Crystal  Space group  Functional  Result
CaIn2Sb  P4/mmm  r2SCAN+rVV10  interband ε2 (3 eV) 9.5; interband ε2 (5 eV) 4.6
C5H5N3O  P21/c  r2SCAN+rVV10 shifted to the HSE06 gap  onset of direct absorption at 1 per μm 4.44 eV; theoretical onset above band gap 0.22 eV; onset of direct absorption at 10 per μm 5.16 eV; direct absorption at 589 nm 0.00 per μm; efficiency of an ideal solar cell 0.5 μm thick by direct absorption 0.0 %